Formula & Symmetry & System & Method & Remark & Result \\
\hline
4H-SiC & - & carbon-site tungsten, at the 2b Wyckoff position with 4 Si nearest neighbours, average distance 1.88 Å & r2SCAN with HSE06 band edges & - & max. stable charge state q 3 e; lowest thermodynamically stable charge state -1 e \\
B4 ZnO & - & zinc-site antimony & r2SCAN with HSE06 band edges & a further charge may be stable & max. stable charge state q 3 e; lowest thermodynamically stable charge state 0.00 e \\
In3AlAs4 & P-43m, cubic & arsenic-site hydrogen, atomically ordered alloy & HSE & - & max. stable charge state q 2 e; lowest thermodynamically stable charge state 0.00 e \\
tetragonal ZrO2 & - & silicon at an interstitial site & HSE & a further charge may be stable; a lower state may be missing; this method missed its lab check & max. stable charge state q 4 e \\
α-AlF3 & R-3c, rhombohedral & sodium at an interstitial site & DD-RSH-CAM & a lower state may be missing; a further charge may be stable; this method missed its lab check & max. stable charge state q 1 e; lowest thermodynamically stable charge state 0.00 e \\
bixbyite In2O3 & - & oxygen-site phosphorus & DD-RSH-CAM & a further charge may be stable; this method missed its lab check & max. stable charge state q 5 e; lowest thermodynamically stable charge state 0.00 e \\
zinc-blende InAs & F-43m, cubic & copper at an interstitial site & r2SCAN+rVV10 with HSE06 band edges & a lower state may be missing; a further charge may be stable; this method missed its lab check & max. stable charge state q 1 e; lowest thermodynamically stable charge state 0.00 e \\
molybdenite (MoS2) & P63/mmc, hexagonal & molybdenum-site gallium & HSE & not checked against measurements & max. stable charge state q 0.00 e \\
rutile MgF2 & - & magnesium-site tin & r2SCAN with HSE06 band edges & - & max. stable charge state q 2 e; lowest thermodynamically stable charge state -1 e \\
GeSi3 & P-4m2 & Na on Si's site, an ordered alloy, on the 2g site with 2 Si + 2 Ge neighbours at a mean 2.38 Å & HSE & this method missed its lab check & max. stable charge state q 1 e \\
C-type Sc2O3 & - & silicon at an interstitial site & DD-RSH-CAM & a lower state may be missing; a further charge may be stable; this method missed its lab check & max. stable charge state q 4 e; lowest thermodynamically stable charge state -2 e \\
HfO2 & Pca21 & interstitial Pd & HSE & a further charge may be stable; a lower state may be missing; this method missed its lab check & max. stable charge state q 4 e; lowest thermodynamically stable charge state -4 e \\
hafnon (HfSiO4) & - & phosphorus at an interstitial site & DD-RSH-CAM & a lower state may be missing; a further charge may be stable; this method missed its lab check & max. stable charge state q 5 e \\
rutile SnO2 & P42/mnm & Ni on Sn's site & HSE & a charge may not be stable; this method missed its lab check & max. stable charge state q 2 e \\
B-Nb2O5 & C2/c & interstitial Mg & r2SCAN with HSE06 band edges & a lower state may be missing; a further charge may be stable & max. stable charge state q 2 e; lowest thermodynamically stable charge state 0.00 e \\
alpha-Ga2O3 & R-3c & Sn on Ga's site & HSE & this method missed its lab check & max. stable charge state q 1 e; lowest thermodynamically stable charge state 0.00 e \\